| formula | space group | system | functional | remark | result |
|---|---|---|---|---|---|
| Nb3Hf5C8 | No. 123 | P4/mmm order with 17% unlike pairs | PW91 | - | calculated bandgap 0.0 eV |
| Na4Br3Cl | No. 221 | at 2 GPa | BLYP | - | hole conductivity effective mass (directional harmonic mean) 1.074 m0 |
| CdCa6Sr | No. 123 | - | DFT-PBE | - | calculated bandgap 0.0 eV |
| Zn3AgSbO6 | No. 167 | - | MACE-MPA-0 (machine-learned potential) | without LO-TO splitting | ω_max(Γ) 677 cm^-1 |
| SnPbAu2Li4 | No. 160 | - | DFT-PBEsol | - | average volume per atom 17 Å³/atom |
| aluminum tantalate | No. 13 | - | DFT-r2SCAN | - | E_f -3.2 eV atom⁻¹ |
| Sn4GeS5Se5 | No. 156 | - | DFT (LDA) | doubtful: it includes the strain energy of another functional's geometry | E_f -0.4 eV atom⁻¹ |
| HfTiS2Se2 | - | sheet, +1.6% biaxial strain in its plane | DFT-r2SCAN | - | strain-induced change in total energy 5.642 meV/atom; mean in-plane stress (σ_xx + σ_yy)/2 (negative in compression) 1.452 N/m |